Crystal, Space group, Case, Theory, Remark, Result, experimental value
Sr2CuSb, Fm-3m, -, WC, -, lowest Γ-point phonon frequency excluding acoustic modes (imaginary reported as negative) 61.07 1/cm, -
Zr2TiSi2, P4/mbm, -, PBEsol+DMFT, -, max. long-lived d moment (PM state) 0.399 Bohr magnetons; maximum equal-time d-shell moment 1.656 Bohr magnetons; m*/m_band 1.189, -
ScInO3, P2/m, -, HSE06, -, effective mass of electrons 0.56 m_0, -
LuCrRh6, P4/mmm, -, r²SCAN, -, mass per unit volume 12.16 g/cm3; nearest-neighbor distance averaged over all atoms 2.639 angstrom; cell length a 3.851 angstrom; c-axis lattice parameter 7.773 angstrom; ⟨d⟩ from the Lu site to its 12 NNs 2.818 angstrom, -
TaNb3C2N2, P3m1, -, r²SCAN, -, enthalpy of formation -0.82 eV per atom, -
Ge2TeSe, P4/mmm, uniaxial strain ε = +1% along [110], LDA, -, calculated band gap 0.00 eV, -
ScSeTe, P-1, -, HSE06, -, enthalpy of formation -1.31 eV per atom, -
UNi2B2C, I4/mmm, -, PBEsol, -, cell length a 3.446 angstrom; c-axis lattice parameter 10.46 angstrom; mass per unit volume 10.40 g/cm3; nearest-neighbor distance averaged over all atoms 1.843 angstrom; min. Ni–1NN distance 2.048 angstrom; longest Ni–neighbour distance in the first coordination sphere 2.048 angstrom, -
C9H9ClO3, P21, P = 1.5 GPa, RS-DDH, -, calculated band gap 5.70 eV, -
HfTa2Ir3Zn6, Cmm2, -, PBEsol, -, bulk modulus B 156 GPa, -
face-centered cubic Ar, -, P = 4.5 GPa, LDA, -, effective mass of electrons 0.47 m_0, "Ar (solid, Fm-3m) at ambient pressure: electron mass = 0.45 m_e (from Wannier series of CH3I impurity, impurity exciton spectra)"
C18H14O2Se2, P-1, -1.5% (010) biaxial strain, GW (G0W0 from HSE06), -, calculated lowest direct band-gap energy E_dir 2.505 eV, -
Sc2AsPO6, R3m, -, MACE-MPA-0+D3(BJ) (machine-learned potential), -, enthalpy of formation -2.63 eV per atom, -
Al5Ga2P6As, R3m, at 4 GPa, PBEsol, -, effective mass of electrons 0.32 m_0, -
Pb3Nb2O8, R-3m, -, HSE06, -, calculated lowest direct band-gap energy E_dir 4.394 eV; direction-averaged hole mass m_h (harmonic mean) 0.867 m_0, -
Ta2ReS4Se2, P3m1, -, rVV10, -, mean density of states in a window of roughly ±0.2 eV centred on E_F 0.745 states/eV per atom; spin polarisation of the electronic states near the Fermi level 15.21 %; largest atomic spin magnetic moment 0.417 Bohr magnetons, -
Fe6Co2Pt3Ni, Amm2, +0.75% biaxial strain in the (100) plane, SevenNet-l3i5 (machine-learned potential), -, V/N 12.8 Å³/atom, -
BiInSe2Te, R-3m, -, PET-OMat-S+D3(BJ) (machine-learned potential), -, V/N 28.2 Å³/atom, -
MnGa2, P4/mmm, -, r²SCAN, -, single-crystal elastic constant C12 -7.93 GPa; single-crystal elastic constant C13 48.88 GPa; single-crystal elastic constant C33 274.7 GPa; single-crystal elastic constant C44 54.59 GPa; largest atomic spin magnetic moment 2.512 Bohr magnetons; isotropic Poisson ratio (VRH) 0.241, -
GaAl4AsSb4, Imm2, P = 1 GPa, revTPSS, -, direction-averaged hole mass m_h (harmonic mean) 0.177 m_0, -
HfTa2CrC4, C2/m, -, r2SCAN+rVV10, doubtful: it includes the strain energy of another functional's geometry, enthalpy of formation -0.66 eV per atom, -
Nb2WMo4, Fmm2, P = 4 GPa, r²SCAN, -, cell length a 3.174 angstrom; unit cell dimension b 4.499 angstrom; c-axis lattice parameter 31.43 angstrom; mass per unit volume 11.15 g/cm3; nearest-neighbor distance averaged over all atoms 2.725 angstrom; min. W–1NN distance 2.710 angstrom, -
Ir3Cd7, Im-3m, -1.5% biaxial strain in the (111) plane, CHGNet 0.3.0 (machine-learned potential), -, V/N 20.7 Å³/atom, -
GdPdGa, P-62m, -, MACE-MPA-0 (machine-learned potential), without LO-TO splitting, highest optical phonon frequency at Γ 159 1/cm, -